Calculated properties

crystal  symmetry  system  theory  remark  result
CrNaS2  R-3m  Cl_S, (0001)-oriented, in-plane biaxial strain of -3%, 1 of 14 sites doped  WC  -  net spin magnetization integrated over the cell 20.02 Bohr magnetons; maximum atom-resolved spin moment 2.873 Bohr magnetons
HfNF  F-43m  Y_Hf, 1 in every 16 substituted  r2SCAN  -  net spin magnetization integrated over the cell 1 Bohr magnetons; maximum atom-resolved spin moment 0.112 Bohr magnetons
WN2  Fd-3m  Ge_N, 1 in every 16 substituted  PBE  doubtful  net spin magnetization integrated over the cell 0.245 Bohr magnetons; maximum atom-resolved spin moment 0.066 Bohr magnetons
TaFeBa2O6  P4/mmm  N_O (next to 1 Ta), x_N = 8.33%  PBE  -  net spin magnetization integrated over the cell 8.452 Bohr magnetons; maximum atom-resolved spin moment 3.443 Bohr magnetons
ordered Ge0.5Si2.5N4  Pm  Bi_Si (site 5 of 5), 1 in every 15 substituted  rev-vdW-DF2  -  net spin magnetization integrated over the cell 0.999 Bohr magnetons; maximum atom-resolved spin moment 0.176 Bohr magnetons
Al4P3As  R3m  Te substituting for P (site 2 of 3), 1 in 12  PBE  doubtful: the moment doesn't fit the electron count, so bands are partly filled on this k-mesh  net spin magnetization integrated over the cell 0.629 Bohr magnetons; maximum atom-resolved spin moment 0.010 Bohr magnetons
mullite-type Al4Bi2O9  -  neutral V_Al (4-fold site), calculated in a cell of 30 atoms  PBEsol  -  net spin magnetization integrated over the cell 3 Bohr magnetons; maximum atom-resolved spin moment 0.551 Bohr magnetons
Cr2O3  R-3c  neutral F interstitial, 40-atom cell  PBEsol  -  net spin magnetization integrated over the cell 1 Bohr magnetons; maximum atom-resolved spin moment 2.588 Bohr magnetons
Cd2MgSe3  P3m1  As_Se (site 2 of 6), 1 in every 18 substituted  mBJ  doubtful  net spin magnetization integrated over the cell 1 Bohr magnetons; maximum atom-resolved spin moment 0.307 Bohr magnetons
Cd3Se2Te  P3m1  Sb_Te, 1 in every 4 substituted  PBEsol  doubtful: the moment doesn't fit the electron count, so bands are partly filled on this k-mesh  net spin magnetization integrated over the cell 0.663 Bohr magnetons; maximum atom-resolved spin moment 0.138 Bohr magnetons
MnNaAs  P4/nmm  neutral As_Mn, calculated in a cell of 24 atoms  PBE  -  net spin magnetization integrated over the cell 4 Bohr magnetons; maximum atom-resolved spin moment 3.484 Bohr magnetons
MoW2S3Se3  -  Br_S (site 2 of 3) in a sheet, 1 in every 9 substituted  PBEsol  -  net spin magnetization integrated over the cell 1 Bohr magnetons; maximum atom-resolved spin moment 0.320 Bohr magnetons
Bi2O2Se  I4/mmm  Sb substituting for Se, 1 in 5  mBJ  doubtful  net spin magnetization integrated over the cell 1 Bohr magnetons; maximum atom-resolved spin moment 0.241 Bohr magnetons
ordered Hf0.5Zr0.5GeO4  C2  Al_Ge (site 1 of 2), 1 in every 4 substituted  PBEsol  doubtful: it relaxed to a cell whose proportions differ from the given one's by over 8%  net spin magnetization integrated over the cell 1 Bohr magnetons; maximum atom-resolved spin moment 0.099 Bohr magnetons
CaZn5O6  P3m1  neutral Zn vacancy (site 4 of 5), 36-atom cell  r2SCAN+D3(BJ)-ATM  doubtful: the moment doesn't fit the electron count, so bands are partly filled on this k-mesh  net spin magnetization integrated over the cell 1.749 Bohr magnetons; maximum atom-resolved spin moment 0.315 Bohr magnetons
ordered Mg0.75Zn0.25SiN2  P1  neutral V_N (site 2 of 8), calculated in a cell of 32 atoms  PBEsol  -  net spin magnetization integrated over the cell 1 Bohr magnetons; maximum atom-resolved spin moment 0.068 Bohr magnetons
VNa3O4  I-42m  Sn_V, 1 in every 4 substituted  r2SCAN  -  net spin magnetization integrated over the cell 0.999 Bohr magnetons; maximum atom-resolved spin moment 0.201 Bohr magnetons
CdCr2S4  I41/amd  Al substituting for Cd, 1 in 4  r2SCAN  doubtful: the moment doesn't fit the electron count, so bands are partly filled on this k-mesh  net spin magnetization integrated over the cell 24.89 Bohr magnetons; maximum atom-resolved spin moment 3.169 Bohr magnetons
tetragonal PdO  -  neutral O_i, calculated in a cell of 32 atoms  PBE  doubtful: the moment doesn't fit the electron count, so bands are partly filled on this k-mesh  net spin magnetization integrated over the cell 0.626 Bohr magnetons; maximum atom-resolved spin moment 0.103 Bohr magnetons
CdMg2O3  I4/mmm  neutral V_Cd, calculated in a cell of 30 atoms  PBEsol  doubtful: the moment doesn't fit the electron count, so bands are partly filled on this k-mesh  net spin magnetization integrated over the cell 0.964 Bohr magnetons; maximum atom-resolved spin moment 0.108 Bohr magnetons
molybdenite (MoS2)  P63/mmc  neutral Mo_S, calculated in a cell of 24 atoms  vdW-DF-cx  doubtful  net spin magnetization integrated over the cell 2 Bohr magnetons
monoclinic CsHSO4  -  P_O (site 3 of 4), 1 in every 16 substituted  mBJ  -  net spin magnetization integrated over the cell 1 Bohr magnetons; maximum atom-resolved spin moment 0.398 Bohr magnetons
ordered W0.5Mo0.5O2  P-6m2  neutral Mo_i, calculated in a cell of 24 atoms  r2SCAN+rVV10  doubtful: the moment doesn't fit the electron count, so bands are partly filled on this k-mesh  net spin magnetization integrated over the cell 1 Bohr magnetons; maximum atom-resolved spin moment 1.672 Bohr magnetons
ordered Ge0.25Si0.75O2  P-4  Al_Si (site 2 of 2), 1 in every 6 substituted  r2SCAN  -  net spin magnetization integrated over the cell 1 Bohr magnetons; maximum atom-resolved spin moment 0.162 Bohr magnetons
PtNa2O2  Immm  neutral Na_Pt, biaxially strained by -1.2% in the (001) plane, cell of 35 atoms  PBE  -  net spin magnetization integrated over the cell 0.995 Bohr magnetons; maximum atom-resolved spin moment 0.190 Bohr magnetons
Al4Se3S  P3m1  Fe substituting for Al (site 2 of 4), 1 in 16  PBE+D3(BJ)  doubtful  net spin magnetization integrated over the cell 3 Bohr magnetons
m-HfO2  -  Sc_Hf, 1 in every 8 substituted  PBEsol  doubtful  net spin magnetization integrated over the cell 0.215 Bohr magnetons; maximum atom-resolved spin moment 0.031 Bohr magnetons
ordered In0.5GaAl0.5O3  R3  Pb_Al, 1 in every 4 substituted  LDA  -  net spin magnetization integrated over the cell 0.926 Bohr magnetons; maximum atom-resolved spin moment 0.432 Bohr magnetons
CdHgSeTe  R3m  Sb substituting for Se, 1 in 7  HSE03  doubtful  net spin magnetization integrated over the cell 3 Bohr magnetons
zinc-blende InN  -  neutral V_In, calculated in a cell of 32 atoms  r2SCAN  -  net spin magnetization integrated over the cell 3.074 Bohr magnetons
ZnCd2SeSTe  Pmm2  neutral V_Zn (next to 2 S and 2 Te), calculated in a cell of 24 atoms  PBE  doubtful: the moment doesn't fit the electron count, so bands are partly filled on this k-mesh  net spin magnetization integrated over the cell 0.666 Bohr magnetons; maximum atom-resolved spin moment 0.060 Bohr magnetons
SrLaGaO4  I4mm  neutral Ga vacancy, 35-atom cell  WC  -  net spin magnetization integrated over the cell 3 Bohr magnetons; maximum atom-resolved spin moment 0.324 Bohr magnetons